Calculated properties

* clean Rh(111), ordered monolayer of the carboxylic acid C12H24O3 (R-COOH → RCOO* + ½ H2, R = 11-hydroxyundecyl), coverage 4.6 molecules nm⁻², 2 per surface cell: BEEF-vdW on rev-vdW-DF2 geometries (remark: this kind of calculation missed its lab check; such changes were mostly too negative) work-function modification Δϕ due to the coating -1.96 eV
* amorphous In-Ga mixed oxide with a molar In-to-Ga ratio of 2:1, O atom (bonded to 1 In and 2 Ga; 3.45 Å from the defect) at an O vacancy (charge 0; the missing O was bonded to 3 In; nearest metals In at 1.6 Å, In at 1.9 Å, In at 2.3 Å, In at 3.3 Å and In at 3.5 Å): r2SCAN (remark: not checked against measurements; a learned potential made the glass; with the core hole its sign may differ) O 1s BE shift (initial state only) vs. mean O BE of the defect-free film -0.55 eV, initial-state contribution to the O 1s binding energy shift, referenced to the same atom with no defect present -0.28 eV
* adsorbate-free NiAl(110), ordered monolayer of the alkyne C10H18 (R-C≡CH → RCC* + ½ H2, R = octyl), coverage 4.33 molecules nm⁻², 1 per surface cell: rev-vdW-DF2 (remark: this kind of calculation missed its lab check; such tilts were far too large) tilt angle of the tails relative to the surface normal 37 degrees
* amorphous 1:3:6 indium-gallium-zinc oxide, Zn atom (with a share of the trapped electrons; neighbours O at 1.97, 2.09 and 2.21 Å; nearest metal Ga at 2.55 Å; 1.3 Å from the defect) at an O vacancy with one H 2.5 Å away (charge -1; as H on metal; the missing O was bonded to 1 Ga and 2 Zn; the metals nearest to the vacant site are Zn at 1.3 Å, Ga at 1.7 Å, Ga at 2.8 Å, Zn at 2.9 Å and Zn at 3.4 Å): HSE06 ΔSCF on r2SCAN geometries (remark: not checked against measurements; a learned potential made the glass; metals trap two of the electrons, and in HSE06 such forms are almost never as stable as charge +1; without the cell's charged background, about 0.2 eV higher per unit of positive charge) Zn 2p chemical shift in binding energy, referenced to the average of all Zn sites in the defect-free film -0.01 eV
* purple plague (space group Fm-3m), interstitial sulfur, S pushes one Au aside and takes its lattice position, H2S/H2 atmosphere at 1 bar of each gas, barring compound formation: r2SCAN+rVV10 on rescaled r2SCAN geometries (remark: not checked against measurements; the lowest interstitial has a host atom off its site, which may take a high barrier to reach; in the undisturbed crystal it would dissolve less, bind to vacancies more strongly and perhaps move faster) log₁₀ solubility of S (S/host atomic ratio) at 100 °C -24.4, log₁₀ solubility of S (S/host atomic ratio) at 400 °C -14.3, log₁₀ solubility of S (S/host atomic ratio) at 800 °C -9.5
* reaction Ru(CO)2* → Ru(CO)* + CO* on Ru/Si-terminated CsCl-type RuSi(110) precovered with 8.2 SiCl per nm², surface cell area 0.97 nm²: r2SCAN+rVV10//rev-vdW-DF2 (remark: the same calculation in rev-vdW-DF2 missed its lab check on clean surfaces' barriers; the layer rearranges into a higher form than its reference, and a lower one may exist; the layer rearranges into a lower form than its reference; the layer has a lower arrangement that the search missed; the barrier may be too high, as the path starts above the reactants' lowest state; the surface itself rearranges; the search may have missed a lower arrangement of the layer; the layer is metastable; no saddle was found on the path) proposed-path peak energy vs. separately adsorbed products 3.62 eV
* monoclinic zirconium dioxide (space group P2_1/c), strontium–niobium complex (Sr_Zr–Nb_Zr), charge -2, spin 1/2, about C1 symmetry, nucleus: Nb with 7 O at 1.94 to 2.29 Å, part of the defect and with the most spin: HSE06 (remark: transition-metal guests' couplings missed their lab check; much of the isotropic part may be the PAW potential's error; the PAW potential put a test molecule's isotropic part far off; the orbital term is left out, and may be large) smallest-magnitude principal value of the ⁹³Nb hyperfine tensor -113 MHz, principal component of A(⁹³Nb) with the second-largest absolute value -202 MHz, largest-magnitude principal value of the ⁹³Nb hyperfine tensor -457 MHz, core-polarisation contribution to A_iso(⁹³Nb) -47.5 MHz
* gallium nitride (space group P6_3mc), brittle cleavage along a (10-10) sheet of B solutes occupying Ga lattice sites, wurtzite, 1.51 B atoms/nm² (1 per 4 primitive surface cells), charge-neutral supercell, cleaved across an interlayer spacing of 1.84 Å, both faces terminated by Ga and N: HSE06 on r2SCAN geometries (remark: not checked against measurements) change in relaxed work of separation per B atom (bulk-to-surface segregation energy, negative if embrittling) -1.81 eV, relative change in relaxed cleavage energy compared with the pristine crystal -12.2 %, ideal work of separation to form two relaxed surfaces 3.14 J m-2
* F-exchanged β-Si3N4(10-10) (initially 4.5 NH2 and 4.5 NH per nm², 1.5 NH2 per nm² replaced by F), 1.32 nm² surface cell: r2SCAN+rVV10 E_VBM − E_vac for the upper half of the slab -5.11 eV, E_LUMO − E_vac for the upper half of the slab -0.74 eV
* (0001) surface of α-quartz SiO2 bearing 9.7 geminal silanols per nm², with 1.4 HF per nm² added, recoil ejection of H2O from the surface, centre-of-mass kick of H2O away from the surface along its normal, H2O not covalently bonded, H uppermost, 1.44 nm² cell, 0 K: r2SCAN molecular dynamics (remark: not checked against measurements; may be off, as the trajectory didn't conserve energy well; the threshold for a recoil of one of its atoms alone could be quite different) min. recoil energy required for ejection 0.751 eV, threshold recoil energy / frozen-atom removal energy 1.00
* B1 magnesium oxide, palladium replacing magnesium, charge 0, spin 1, about Oh symmetry, nucleus: O with 5 Mg at 2.04 to 2.11 Å and 1 Pd at 2.20 Å, 2.2 Å from the atom with the most spin, mean of 6 alike: HSE06 site-projected net spin of p character (PAW sphere) 0.086 electrons
* initially bare Cu2O(111), after adsorbing 0.8 HCl per nm², 1.24 nm² cell: r2SCAN+rVV10 (remark: a rebuilt layer, which a real surface needn't reach; from a provisional projection; its electronic state is in doubt) baseline mean ICOHP per surviving Cu–Cu back bond, prior to modification, surface Cu that goes on to bond 1 added Cl -0.38 eV, mean ICOHP of remaining copper–copper back bonds after the modification at surface Cu attached to 1 added Cl -0.01 eV
* amorphous In-Ga mixed oxide with a molar In-to-Ga ratio of 1:5, O atom (bonded to 2 In and 1 Ga; 2.96 Å from the defect) at an O vacancy holding one H (charge -1; as H on metal; the missing O was bonded to 1 In and 2 Ga; nearest metals Ga at 1.3 Å, Ga at 2.0 Å, In at 2.2 Å, Ga at 3.5 Å and Ga at 3.6 Å): HSE06 on r2SCAN geometries (remark: such values missed their lab check; a learned potential made the glass; metals trap two of the electrons, and in HSE06 such forms are almost never as stable as charge +1) C_Q(¹⁷O) 5.71 MHz
* hydroxylated anatase TiO2(001), with 4.7 terminal OH per nm², N atom (in C4H13N2OTi; bonded to 2 C and Ti; one of 2 alike) of the adsorbed product of the step O-Ti(NMe2)3* + OH → O-Ti(NMe2)2(OH)* + NMe2 (earlier: Ti(NMe2)4 binds at O-H and loses NMe2 as HNMe2), coverage 0.78 per nm²: PBEsol ΔSCF on r2SCAN+rVV10 geometries (remark: its lab check passed, but had no case like this; the real surface's full reconstruction is left out; the product may have lower forms) N 1s BE (vs. E_vac of the adsorbate-free surface, one-point calibration to experiment) 403.01 eV
* ruthenium (10-10) (clean starting surface, added oxygen coverage 1.1 nm⁻²), recoil ejection of O from the surface, outermost O atom with 3 O-Ru bonds to the surface, recoil along the outward surface normal, 0.92 nm² cell, 0 K: r2SCAN molecular dynamics (remark: this method missed its lab check on differences between elements' cohesive energies; r2SCAN probably overstates the slab's magnetism; from the kinematics of one elastic head-on hit from behind, so not a sputtering threshold) He ion energy at which the maximum energy transfer equals the threshold recoil energy 9.52 eV, Ne ion energy at which the maximum energy transfer equals the threshold recoil energy 6.18 eV, Ar ion energy at which the maximum energy transfer equals the threshold recoil energy 7.47 eV, Kr ion energy at which the maximum energy transfer equals the threshold recoil energy 11.3 eV, Xe ion energy at which the maximum energy transfer equals the threshold recoil energy 15.7 eV, min. e-beam energy for threshold recoil 42.7 keV
* C (space group Fd-3m), Mg on C's site next to S on C's site, charge -1, spin 1/2, about Cs symmetry, nucleus: C with 4 C at 1.47 to 1.57 Å, 2.89 Å from the atom with the most spin, mean of 2 alike: r2SCAN on HSE06 geometries (remark: this charge is never the stable one; probably depends on the cell's size; in a test radical the isotropic part was over 25% off the all-electron value) isotropic ¹³C hyperfine coupling constant 31.0 MHz, ¹³C anisotropic hyperfine parameter b (A∥ = a + 2b) 0.51 MHz